rev-vdW-DF2//r2SCAN+rVV10 gives an inhibitor layer of (dimethylamino)dimethyl(octyl)silane (bound by SiMe2(nOct)(NMe2) + H* → SiC10H23* + C2H7N) on amorphous SiO2 film surface with an areal OH density of 4.1/nm² (surface cell area 1.45 nm²) (remark: r2SCAN+rVV10 missed its lab check on layers' densities and losses; one patch of a glass that a learned potential made; the slab has a lower form) a reaction energy per added molecule from 0 to 0.7 per nm² of -1.38 eV, a reaction energy per added molecule from 0.7 to 1.4 per nm² of -1.26 eV, a reaction energy per added molecule from 1.4 to 2.1 per nm² of -0.86 eV, a reaction energy per added molecule from 2.1 to 2.8 per nm² of -1.08 eV and a reaction energy per added molecule from 2.8 to 3.4 per nm² of -0.32 eV.
GGA-PBEsol gives rs-MgO (16-f.u. supercell, 6 Mg replaced with Be) (space group P1, single quasi-random configuration, relaxed stress-free cell, referred to pseudocubic axes a ≤ b ≤ c) (remark: the same calculation in r2SCAN+rVV10 missed its lab check; the rock-salt cell is probably only metastable; the rock-salt cell is far from its ideal form) a soft-mode frequency along the a axis of 397 1/cm, a soft phonon frequency for polarization along b of 141 1/cm, a frequency of the soft mode polarized along c of 99 1/cm, a proportion of the ionic dielectric response along a arising from the soft phonon of 0.07, a soft-mode dielectric strength normalised to the sum over all polar phonons (E ∥ b) of 0.16 and a fraction of the c-axis ionic permittivity due to the soft mode of 0.12.
scalar-relativistic r2SCAN predicts that a pair of neutral Tc and Sn atoms in vacuum (μ < 0 if Sn is δ−, lowest-energy electronic solution found) has a net electric dipole at a pair distance of 0.35 Å of -0.52 D, a net electric dipole at a pair distance of 0.4 Å of -1.54 D, a net electric dipole at a pair distance of 0.45 Å of -2.60 D, a net electric dipole at a pair distance of 0.5 Å of -3.76 D, a net electric dipole at a pair distance of 0.6 Å of -0.97 D and a net electric dipole at a pair distance of 0.7 Å of -0.86 D.
ωB97X-D3(BJ) gives gaseous ZrCl3(NHtBu)⁺ (doublet, cation of: (tert-butylamido)trichlorozirconium) a maximum bond angle θ(Cl-Zr-N) of 110 deg.
GGA-PBEsol gives tetragonal Mo3B2 [P4/mbm, #127] (remark: not checked against measurements) a dimensionless electron–phonon coupling λel-ph of 0.617, a transport electron-phonon coupling constant λtr along a of 0.616, a c-axis transport electron–phonon coupling constant of 0.652 and a logarithmically averaged phonon energy ħω_log of 26.7 meV.
transition-state theory on r2SCAN+rVV10 predicts that the reaction Hf(NMe2)4 → Hf(NMe2)3* + NMe2* (Hf(NMe2)4 = tetrakis(dimethylamido)hafnium) at a full inhibitor layer of 3-hexyne (bound by hexyne → C6H9* + ½ H2; 3.4 per nm²) on bare W(110) slab (cell footprint 1.48 nm², gas pressure set to 10 Pa) (remark: not checked against measurements; from a constrained structure, not a true saddle; the final products' energy is unknown; with estimated vibrations) has a common logarithm of the net per-site reaction rate in s⁻¹ at 150 °C, competition from other reactions ignored of -41.2, a common logarithm of the net per-site reaction rate in s⁻¹ at 250 °C, competition from other reactions ignored of -34.7 and a common logarithm of the net per-site reaction rate in s⁻¹ at 350 °C, competition from other reactions ignored of -30.2.
HSE gives a vacant Si site near the interface between a pseudomorphic Si0.75Ge0.25 layer and its Si(001) substrate (7.5 Å into the Si from interface 1, at a site bonded to 4 Si) (remark: one site in one model) a total spin magnetization in charge state 0 of 0.00 μ_B and a minimum silicon–silicon separation across the vacancy in the 0 charge state of 2.96 Å.
LDA on r2SCAN+rVV10 geometries gives a free-standing (110) film of 10 cation layers cut from zinc blende (F-43m) AlN (indices based on a 4.4 × 4.4 × 4.4 Å unit cell, 2×2 supercell, coverage of 3 HF per 54 Å² on each side) (remark: not checked against measurements; sensitive to the arrangement of H) a magnitude of the vacuum-level offset between the two faces of 0.00 eV.
transition-state theory on rev-vdW-DF2//r2SCAN+rVV10 gives the reaction MoO2Cl2 → MoO2Cl* + Cl* at a full inhibitor layer of butylphosphonic acid (bound by BuPO3H2 → PC4H10O3* + ½ H2; 5.9 per nm²) on bare Mo(110) slab (cell footprint 1.54 nm², gas pressure set to 10 Pa) (remark: not checked against measurements; from a constrained structure, not a true saddle; its electronic state is in doubt; the adsorbed precursor is ionized, so this holds only at about one per cell; the inhibitors move aside, over an unknown barrier; with estimated vibrations) a log10 k_fwd (k_fwd in s⁻¹, adsorbed reactant) at 400 °C of -32.7.
ωB97M-V/SMD//B3LYP-D4 with no outer waters gives [AuCl(H2O)](aq) (S = 0 state in a linear coordination environment) an IAO partial charge of Au of 0.47 e, a net charge on the Cl ligand from IAO population analysis of -0.64 e, an IAO charge on the water ligand of 0.17 e and a partial charge on the most positive H atom from intrinsic atomic orbital analysis of 0.450 e.
LDA predicts that perovskite SrTiO3 with 4 Sr replaced by La and 4 Ti by Al in a supercell of 8 formula units (disorder modeled by one SQS, zero external stress, Cc space group, a ≤ b ≤ c in pseudocubic notation) (remark: not checked against measurements; omits the quantum motion that keeps real SrTiO3 non-polar; includes local shifts around the defects) has a polar displacement parallel to a averaged over titanium sites of 0.008 Å, an average polar shift of Ti in the b direction of 0.016 Å, an average polar displacement of Ti along c of 0.016 Å and an ionic polarization calculated from formal charges of 1.4 μC/cm2.
rev-vdW-DF2//r2SCAN+rVV10 predicts that the etch step CH3Cl(g) → CH3 (on 3 Re) + Cl (on 3 Re) (CH3Cl breaking its C-Cl bond) on Re (0001) surface, no adsorbates (1.05 nm² supercell) (remark: not checked against measurements; its electronic state is in doubt) has an energy of adsorption before the reaction step (negative if bound) of -0.59 eV.
r2SCAN+rVV10 gives an isolated slab with 8 metal-atom layers built from bulk P21/c Hf0.5Zr0.5O2 in the (-101) orientation (alternately stacked Hf and Zr planes, NH replacing O at a coverage of 3 per 35 Å² cell on each face) (remark: the same calculation in HSE06 missed its lab check; sensitive to the arrangement of H; the k-mesh can miss a band edge) an ionization energy (IE) from the bulk VBM to the mean vacuum level of the two faces of 5.46 eV.
ωB97X-D3(BJ) predicts that the gas-phase reaction Hf(CH3O)3Cp + C6H5OH → Hf(OC6H5)(CH3O)2Cp + CH3OH (second reactant: a molecular model of a phenolic hydroxyl; surface modeled: an oxidised carbon mask, or a resist) has a ΔS‡(298 K, 1 bar) relative to separated reactants on the singlet surface of -208.2 J/(mol K) and a ΔE_ZPE (singlet TS minus separated reactants) of -4.4 kJ mol⁻¹.
PBEsol ΔSCF on r2SCAN+rVV10 geometries predicts that an Al atom (in C2H6Al; bonded to 2 C, and to 2 O of the surface) of reacted AlMe3 (split into C2H6Al (on O and Zn) and CH3 (on In)) on bare amorphous InGaZnO4 (coverage 0.86 per nm²) (remark: not checked against measurements; one small patch, and a learned potential made the glass; other products may be lower) has an Al 2p3/2 chemical shift referenced to Al bonded to 3 C in trimethylaluminum (TMA) vapor of -0.14 eV.
transition-state theory on ωB97M(2)//PBE0-D3(BJ) gives the gas-phase reaction ZnH(NMe2) → ZnH2 + MeN=CH2 (remark: not checked against measurements) a base-10 logarithm of the high-pressure limiting rate constant (in s⁻¹) at 200 °C of -6.2, a base-10 logarithm of the high-pressure limiting rate constant (in s⁻¹) at 300 °C of -2.7 and a base-10 logarithm of the high-pressure limiting rate constant (in s⁻¹) at 400 °C of -0.2.
r2SCAN+rVV10 gives a freestanding ZrO2 membrane with (001) faces and 6 cation layers, derived from the polar oIII polymorph (Pca2_1) (bulk P ∥ c, 2 H2O/face taken up in a 27 Å² cell, P+ and P− faces as cut) (remark: not checked against measurements; the film left that phase as it relaxed, and what it became depends on the search) a percentage change from bulk in the separation of cation layers 1 and 2 (labelled from the positively polarised face) of 8.8 %, a percentage change from bulk in the separation of cation layers 2 and 3 (labelled from the positively polarised face) of -7.0 %, a percentage change from bulk in the separation of cation layers 3 and 4 (labelled from the positively polarised face) of 10.5 %, a percentage change from bulk in the separation of cation layers 4 and 5 (labelled from the positively polarised face) of -7.2 % and a percentage change from bulk in the separation of cation layers 5 and 6 (labelled from the positively polarised face) of 9.3 %.
rev-vdW-DF2 predicts that P adatom on free-standing monolayer 2H-WSe2 has a q at EF = E_VBM + Eg/2 of 0.00 e.
ωB97M-V//ωB97X-D3(BJ) gives the gas-phase dissociative ionization e⁻ + OiPr → Me2CO + H⁺ + 2 e⁻ (parent molecule: isopropoxyl radical) (remark: not checked against measurements) a thermodynamic threshold (T = 0 K) of 13.91 eV.
rev-vdW-DF2 predicts that COH* → CO* + H* on Ni(111) (remark: not checked against measurements) has an energy of reaction with all species adsorbed separately of -1.00 eV.
HSE gives a missing N atom paired with a Ti atom occupying a Si lattice site in β-trisilicon tetranitride [P63/m, #176] (charge -2, spin 1/2, on the N site with 3 Si at a mean 1.74 Å, about Cs symmetry, nucleus: Si with 4 N at 1.68 to 1.75 Å, 3.29 Å from the atom with the most spin) a spin density integrated over the atom's Voronoi cell of 0.005 electrons, a s-orbital spin population in the atom's PAW sphere of 0.003 electrons and a Np↑ − Np↓ in the atom's PAW sphere of 0.003 electrons.
r²SCAN gives Cl on O's site in amorphous In-Ga-Zn oxide (In:Ga:Zn = 3:1:1) (charge -1, as a chloride ion, with two electrons trapped near it, with Cl bonded to Ga at 2.37 Å, Ga at 2.49 Å, In at 2.76 Å) (remark: a learned potential made the glass; in a larger cell the conduction band may take its electrons) a highest defect-mode frequency in the harmonic, fixed-host approximation of 241 1/cm and an AIM charge q(Cl) of that atom of -0.67 e.
LAK on r2SCAN geometries gives an O atom (bonded to 3 In and 1 Zn; 2.57 Å from the defect) at interstitial H (charge -1; as H on metal; nearest metals In at 1.9 Å, In at 1.9 Å, In at 2.1 Å, In at 3.0 Å and In at 3.2 Å) in a-InZnO (In:Zn = 5:1) (remark: such values missed their lab check; a learned potential made the glass; usually not the lowest form at this charge) a ¹⁷O C_Q of -1.64 MHz.
transition-state theory on rev-vdW-DF2//r2SCAN+rVV10 (no better than guessing on published processes) gives the initial uptake of bis(ethylcyclopentadienyl)ruthenium after the inhibitor 3-hexyne (100 Pa; a full layer wherever it stays) on clean Ru(0001) surface versus an a-Ta2O5 surface with 4.7 OH groups per nm² (precursor partial pressure 10 Pa) (remark: this method missed its lab check on sticking probabilities; first steps on ideal surfaces, not a film's selectivity; one patch of a glass that a learned potential made; the slab has a lower form; this approach missed its lab check on selectivity; uptake on Ru(0001) is rough) a log10 of the uptake selectivity for Ru(0001) over Ta2O5 (ratio of rates) at 150 °C of -8.8, a log10 of the uptake selectivity for Ru(0001) over Ta2O5 (ratio of rates) at 250 °C of -7.3 and a log10 of the uptake selectivity for Ru(0001) over Ta2O5 (ratio of rates) at 350 °C of -6.0.
HSE predicts that a C atom occupying an Al lattice site in zinc-blende aluminium arsenide (charge state -1) (remark: from a small supercell, whose images affect the defect strongly) has a distance between C and its 4 nearest As neighbours of 2.21 Å.
r²SCAN gives an O atom (bonded to 3 In and 1 Zn; 2.75 Å from the defect) (the higher in coupling of 2 such) at an O vacancy holding one H (charge -1; as H on metal; the missing O was bonded to 2 In, 1 Ga and 1 Zn; nearest metals In at 1.8 Å, In at 1.9 Å, In at 2.7 Å, In at 3.3 Å and Ga at 3.6 Å) in amorphous oxide with a metal composition of In:Ga:Zn = 5:1:3 (remark: such values missed their lab check; a learned potential made the glass; it may ionize in a larger cell; metals trap two of the electrons, and in HSE06 such forms are almost never as stable as charge +1) a ¹⁷O C_Q of 1.66 MHz and a quadrupolar asymmetry of 0.40.
RPBE//rev-vdW-DF2 gives CH3CHC(O)CHC* → CH3CC(O)CHC* + H* on Ru(0001) a forward barrier Ea,fwd, referenced to the adsorbed reactant of 0.79 eV.
ωB97M-V//ωB97X-D3(BJ) predicts that gaseous AlH2Et (name: ethyldihydridoaluminium) has a VIE of 9.86 eV and an adiabatic ionisation potential (AIP) of 8.88 eV.
LDA gives anatase TiO2 co-doped with 2 Sc and 2 Ta on Ti sites per 8 formula units (most stable of the configurations tested, unstressed P-1 structure, axes as in ideal anatase with a ≤ b) (remark: the same calculation in PBEsol on the r2SCAN+rVV10 structure missed its lab check) an electronic dielectric constant along a of 5.87, an ε∞ along b of 5.66 and an optical dielectric constant along the c axis of 5.25.
r2SCAN + a Boltzmann size-effect model predicts that CrB-type niobium monoboride (J ⟂ [10-1] within the (111) surface plane, single crystal, Fuchs-Sondheimer-type diffuse surfaces with p = 0) (remark: not checked against measurements; its bulk resistivity comes from a calculation that missed its lab check) has a square-wire resistivity at 295 K and 5 nm linewidth of 33.0 uOhm cm, a square-wire resistivity at 295 K and 10 nm linewidth of 21.0 uOhm cm and a square-wire resistivity at 295 K and 20 nm linewidth of 14.8 uOhm cm.
rev-vdW-DF2 gives RhCl adsorbed on O-precovered Rh(111) with 9.9 O atoms per nm² (supercell area of 1.01 nm²) (remark: the layer rearranges into a higher form than its reference, and a lower one may exist; the search may have missed a lower arrangement of the layer) a net Bader charge of the adsorbate of 0.17 e, a change in surface work function after adsorption of -0.48 eV and an ω_max of the adsorbate (harmonic) of 283 1/cm.
r2SCAN-D4//ωB97X-D3(BJ) gives gaseous Rh(OH) (name: hydroxorhodium) (remark: not checked against measurements; not a one-electron transition, so may not be a spectrum's first strong band) an EA_v of 1.07 eV.